Simulation summary

| Compound | Space group | Case | Functional | Remark | Result |
|---|---|---|---|---|---|
| gas-phase ion-pair formation e⁻ + MoMeF2 → MoF2⁻ + CH3⁺ + e⁻ | - | - | CCSD(T)//ωB97X-D3(BJ) | not checked against measurements; a ground state's spin is unsure | Eth (thermochemical, 0 K) 10.98 eV |
| the reaction Si(CH3)3(N(CH3)2)* → Si(CH3)2(N(CH3)2)* + CH3* on W(110) | - | - | rev-vdW-DF2 | - | d(Si–C) at the transition state for the bond being cleaved 2.00 Å; ν‡ (magnitude of the imaginary frequency, fixed slab) 112 1/cm; net Bader charge of the adsorbate at the transition state -0.39 e; ZPE(TS) − ZPE(reactant state) -0.05 eV |
| amorphous-phase InGaZnO₄ | - | O atom (bonded to 2 In, 1 Ga and 1 Zn at 1.87 to 2.38 Å), defect-free, melt-quenched sample 3 | r2SCAN with semicore states | such values missed their lab check; a learned potential made the glass; the sign means little, as η is near 1 | ¹⁷O quadrupole coupling constant (C_Q) -3.70 MHz |
| cyclo[CCH(O)CH₂CH₂CHCH]* + O* → cyclo[CCH(O)CH₂CHCHCH]* + OH* on Ru(101̄1) | - | - | harmonic transition-state theory on RPBE//rev-vdW-DF2 | - | log10 k_fwd (s⁻¹ per site, unit coverages) at 200 °C -0.6; log10 k_fwd (s⁻¹ per site, unit coverages) at 300 °C 1.8; log10 k_fwd (s⁻¹ per site, unit coverages) at 400 °C 3.5; log10 of the site-normalized backward rate constant in s⁻¹ at unit coverages, 300 °C 3.9 |
| indium zinc oxide (amorphous, 1 In per 3 Zn) | - | O vacancy (charge +1; the missing O was bonded to 1 In and 3 Zn; nearest metals Zn at 1.9 Å, Zn at 2.0 Å, Zn at 2.1 Å, In at 2.2 Å and Zn at 3.1 Å) | HSE06 hybrid DFT | not checked against measurements; a learned potential made the glass; it may ionize in a larger cell | excess energy over the mean of the next higher and next lower charge states (positive means never the ground state) 1.40 eV |
| the gas-phase dissociative ionization e⁻ + Fe(OH)(Me-amd) → Fe(OH)⁺ + Me-amd + 2 e⁻ | - | Me-amd: N,N'-dimethylacetamidinato | B2GP-PLYP-D3(BJ)//ωB97X-D3(BJ) | not checked against measurements | Eth (thermochemical, 0 K) 11.80 eV |
| HN(CH₃)₂ on Ni/Si-terminated NiSi(111) | - | - | r2SCAN+rVV10//rev-vdW-DF2 | the same calculation in rev-vdW-DF2 missed its lab check | surface binding energy of the adsorbate, Eb (negative if bound) -1.77 eV; E_form (ref. CH₄(g), NH₃(g), H₂(g)) 0.34 eV |
| Langmuir–Hinshelwood step Al(CH₃)₃Cl* + Rh(PF₃)₂* → Rh(CH₃)(PF₃)₂* + Al(CH₃)₂Cl* on Rh(211) | - | - | harmonic transition-state theory on rev-vdW-DF2 | this method missed its lab check on barriers; only an estimate, as no saddle converged | log10 of the site-normalized backward rate constant in s⁻¹ at unit coverages, 300 °C -4.3 |
| gaseous PH2(OiPr)⁺ | - | doublet, cation of: isopropoxyphosphine | ωB97X-D3(BJ) | - | r(P-H) (center to ligand) 1.406 Å; R_P–O 1.543 Å; θ_H-P-H 109 degrees; minimum H-P-O angle 106 degrees; largest hydrogen–phosphorus–oxygen bond angle 113 degrees |
| SiCl₂OCH(CH₂N(CH₃)₂)(CH₃)_ad → dmap_ad + SiCl₂_ad at the (111) surface of NiSi₂ (Si-terminated) | - | dmap: 1-dimethylamino-2-propoxide | harmonic transition-state theory on optB88-vdW//rev-vdW-DF2 | the same calculation in rev-vdW-DF2 missed its lab check on barriers | base-10 logarithm of the forward reaction rate constant in s⁻¹ at 200 °C 5.5; base-10 logarithm of the forward reaction rate constant in s⁻¹ at 300 °C 6.7; base-10 logarithm of the forward reaction rate constant in s⁻¹ at 400 °C 7.6; log10 of the site-normalized backward rate constant in s⁻¹ at unit coverages, 300 °C 8.6 |
| wurtzite zinc oxide | P6₃mc, hexagonal | complex of an aluminum substitutional on zinc and a zinc vacancy (Al_Zn–V_Zn), charge 0, spin 1/2, about C1 symmetry, nucleus: Zn with 4 O at 1.94 to 2.00 Å, 2.0 Å from the atom with the most spin | r2SCAN on HSE06 geometries | - | eQV_zz/h (⁶⁷Zn) 14.3 MHz; Voronoi atomic spin population ρ 0.011 electrons |
| H/Si(100)-(2×1) at one H per dimer atom | - | reaction Si-H* + RuCp2 → Si-Ru(C5H5)* + CpH (RuCp2 = bis(cyclopentadienyl)ruthenium), cell footprint 1.18 nm² | r2SCAN+rVV10 | - | newly formed Ru-Si bond length in the product 2.41 Å |
| one Sc atom on free-standing pristine monolayer 1T-PtS2 | - | - | HSE06+rVV10 on r2SCAN+rVV10 geometries | not checked against measurements | energy barrier for passing through the monolayer from its lowest-energy site 2.25 eV |
| OH-terminated amorphous SiO₂ (4.1 OH nm⁻²) | - | reaction [C4H10O2Si]H* + HfCl4 → [C4H10O2Si]HfCl3* + HCl at a full inhibitor layer of butyltrihydroxysilane (bound by Si(nBu)(OH)3 + H* → SiC4H11O2* + H2O; 2.8 per nm²), surface cell area 1.45 nm², p = 10 Pa | transition-state theory on ωB97M-V//r2SCAN+rVV10 | not checked against measurements; one patch of a glass that a learned potential made; the slab has a lower form; with estimated vibrations | log10 of the site-normalised net rate (s⁻¹) at 150 °C, parallel reactions not considered 2.0; log10 of the site-normalised net rate (s⁻¹) at 250 °C, parallel reactions not considered 3.8; log10 of the site-normalised net rate (s⁻¹) at 350 °C, parallel reactions not considered 4.1 |
| stepped 4H-SiC(0001̄) surface with bilayer steps, H-terminated except at the reaction site | - | reaction SiH2(g) + CH3* → CH2(SiH3)* (insertion in a surface bond) at a surface Si atom at a step's edge, H on an adjacent Si, 2.62 nm² surface cell | transition-state theory on r2SCAN+rVV10 | not checked against measurements; a structure isn't fully relaxed | log₁₀ of the rate of crossing the barrier from the gas, per free site, in s⁻¹, at p = 1 Torr and T = 1100 °C 1.1; log₁₀ of the rate of crossing the barrier from the gas, per free site, in s⁻¹, at p = 1 Torr and T = 1350 °C 1.5; log₁₀ of the rate of crossing the barrier from the gas, per free site, in s⁻¹, at p = 1 Torr and T = 1600 °C 1.7 |
| Hf2PdSb3 | P-4m2 | r2SCAN structure | HSE06 hybrid DFT | - | ballistic conductance per unit area across the (001) plane 0.156 ×10¹⁵ S/m²; ballistic conductance per unit area across the (100) plane 0.459 ×10¹⁵ S/m²; ballistic conductance per unit area across the (110) plane 0.406 ×10¹⁵ S/m²; ballistic conductance per unit area across the (101) plane 0.427 ×10¹⁵ S/m²; ballistic conductance per unit area across the (111) plane 0.391 ×10¹⁵ S/m² |